{"compound": "Ag3 K4 O4", "space_group": "C2/m, no. 12", "method": "DFT (r2SCAN)", "theoretical density [g/cm^3]": 4.02, "cohesive energy per atom [eV atom⁻¹]": 2.93}
{"compound": "Cu2 O4 V1", "space_group": "I41/amd, no. 141", "method": "DFT (r2SCAN)", "magnetic moment [μB/atom]": 0.1}
{"compound": "BiCrCl6", "space_group": "P63", "method": "r2SCAN+U+rVV10", "theoretical density [g/cm^3]": 3.52, "E_hull (compound itself excluded from the hull) [meV per atom]": 108}
{"compound": "NaAg2PS4", "space_group": "I-42m", "method": "DFT (r2SCAN)", "theoretical density [g/cm^3]": 3.68, "E_hull (compound itself excluded from the hull) [meV per atom]": 0, "cohesive energy per atom [eV atom⁻¹]": 3.28}